DFT results

| Formula | Symmetry | Functional | Modulus of elasticity in shear [GPa] | Young's modulus of elasticity [GPa] |
|---|---|---|---|---|
| Al3V8(BO3)11 | R32 | DFT-r2SCAN | 87 | 229 |
| orthorhombic GeSiTi | Fdd2 | DFT-r2SCAN | 106 | 253 |
| trigonal LaO6SbSi | P312 | DFT-r2SCAN | 70 | 184 |
| YScN2 | R-3m | DFT-r2SCAN | 140 | 336 |
| hexagonal GeN2Ti3 | P6_3/mmc | DFT-r2SCAN | 125 | 313 |
| tetragonal GeMgMn | P4/nmm | DFT-r2SCAN | 45 | 111 |
| IrP2 | Fdd2 | DFT-r2SCAN | 140 | 343 |
| monoclinic AgCu3Na2O6 | C2/m | r2SCAN+U | 28 | 75 |
| tetragonal MoNb2Se | P4/nmm | DFT-PBEsol | 49 | 124 |
| tetragonal GeSi5TaW2 | I4mm | DFT-r2SCAN | 179 | 419 |
| triclinic FMo3O11V | P1 | r2SCAN+U | 33 | 76 |
| K2CuV2O7 | P-421m | r2SCAN+U | 21 | 53 |
| cubic Ca3NTl | Pm-3m | DFT-r2SCAN | 38 | 92 |
| monoclinic Lu5N8TiZr2 | C2/m | DFT-r2SCAN | 166 | 397 |
| tetragonal SiS2 | I-42d | r2SCAN+rVV10 | 23 | 56 |
| orthorhombic RhSbSe | Pmn2_1 | DFT-r2SCAN | 65 | 164 |
| rhombohedral S9Tm7 | R-3 | DFT-r2SCAN | 46 | 113 |
| tetragonal Ag2SiTe4Zn | I-42m | DFT-r2SCAN | 16 | 44 |
| tetragonal Al4Re4W | I4/mmm | DFT-r2SCAN | 151 | 376 |
| tetragonal AgLiSe | P4/nmm | r2SCAN+D4 | 20 | 53 |
| monoclinic C3TiV2 | C2/m | DFT-r2SCAN | 220 | 530 |
| schafarzikite-type MgO4Sb2 | - | r2SCAN+rVV10 | 23 | 61 |
| orthorhombic GeHfS4Sn | Pnma | r2SCAN+rVV10 | 25 | 61 |
| monoclinic bismuth ferrite (BiFeO3) | Cm | r2SCAN+U | 44 | 111 |